We ran DFT (r2SCAN) on GaInSr [Pnma] and found that its flat-surface solar absorptance is 42 %, its −ε_1/ε_2 at 300 nm is 1.18, its optical reflectance for 300 nm light is 66 % and its daylight transmittance at a film thickness of 10 nm is 13 %. We ran DFT (r2SCAN) on MgPd2Pr [P4/mmm] and found that its mean atomic volume is 19.9 Å3/atom. When CrIn3O6 [R3] is calculated with r2SCAN+U, the largest atom-resolved magnetic moment is 2.50 Bohr magnetons, the magnetization is 0.28 T and the FM stabilisation energy against the most favourable competing order is 7 meV per magnetic atom. When Ir2Sc3Y3 [P2_1/m] is calculated with a learned potential, on a structure that the potential relaxed and DFT didn't, the MLIP-relaxed volume (no DFT relaxation) is 23.71 Å3/atom, the MLIP formation energy (MLIP-relaxed structure, no DFT relaxation) is -0.575 eV/atom and the MLIP energy above competing phases (MLIP-relaxed structure, no DFT relaxation) is 46 meV/atom. When ClNOSm2 [P3m1] is calculated with DFT (r2SCAN), the crystal density is 6.41 g/cc and the decomposition energy ΔE_d (compound minus competing phases) is 9 meV/atom. When 2H-Se2W [P6_3/mmc] is calculated with r2SCAN+rVV10, the crystal density is 9.15 g/cc, the decomposition energy ΔE_d (compound minus competing phases) is -614 meV/atom and the cohesive energy of the solid is 5.21 eV/atom. Measurements on Se2W (P63/mmc) find a density of 9.4 g/cm³ (2H) and a cohesive energy of 5.13 eV per atom (heats of formation). We ran an independent-particle absorption spectrum (r2SCAN, shifted to HSE06's gap) on NaP2RbSn2 [P-3m1] and found that its optical absorption edge taken at α = 1 μm⁻¹ is 1.15 eV, its electronic contribution to the relative permittivity at the independent-particle level is 9.12 and its computed offset of the absorption edge above E_g is 0.17 eV. When double perovskite Ba2MgO6Te is calculated with r2SCAN+rVV10, the ΔH_f is -2.61 eV/atom.